Computed values

Formula & Case & Method & Remark & Result \\
\hline
clean ruthenium (0001) surface & reaction HfCp(NMe2)3 → C11H22HfN3* + H* (by C-H scission; HfCp(NMe2)3 = (cyclopentadienyl)tris(dimethylamido)hafnium) at a full inhibitor layer of aniline (bound by aniline → C6H6N* + ½ H2; 1.9 per nm²), A = 1.57 nm² per cell & optB88-vdW//r²SCAN+rVV10 & not checked against measurements & E$_{TS}$ − E(separated reactants) -0.36 eV; E$_a$ from the adsorbed state 0.87 eV; E$_{TS}$(inhibited) − E$_{TS}$(uninhibited), each at its best site 1.81 eV; E(adsorbed products) − E(separated reactants) -1.17 eV \\
ScCl3 adsorbed on Al/Sc-terminated Al3Sc(111) & - & detailed balance with unit sticking on rev-vdW-DF2 & this method missed its lab check on binding energies & desorption rate constant at 200 °C, log10(k/s⁻¹) -13.3; desorption rate constant at 300 °C, log10(k/s⁻¹) -8.0; desorption rate constant at 400 °C, log10(k/s⁻¹) -4.3 \\
gaseous AcOtBu⁺ & doublet, cation of: tert-butyl acetate & ωB97X-D3(BJ) & - & shortest C–H bond 1.098 Å; length of the longest C–H bond 1.103 Å; minimum bond length d$_{min}$(C–C) 1.503 Å; longest bond distance R(C–C) 1.517 Å; shortest C–O bond 1.261 Å; length of the longest C–O bond 1.565 Å \\
shorted MIM structure with cobalt-terminated CoAl(001) plates and a (001)-oriented P4mm BaTiO$_3$ insulator & ferroelectric thickness 17 cation layers, TiO$_2$ terminal planes, CsCl-structure CoAl contacts strained to match the film, ideally abrupt interfaces, one domain, first layer next to the electrode that P points away from & r²SCAN+rVV10 & not checked against measurements & out-of-plane polar shift between the cation and anion sublattices at cation layer 13 0.12 Å; out-of-plane polar shift between the cation and anion sublattices at cation layer 14 0.10 Å; out-of-plane polar shift between the cation and anion sublattices at cation layer 15 0.11 Å; out-of-plane polar shift between the cation and anion sublattices at cation layer 16 0.10 Å; out-of-plane polar shift between the cation and anion sublattices at cation layer 17 0.10 Å \\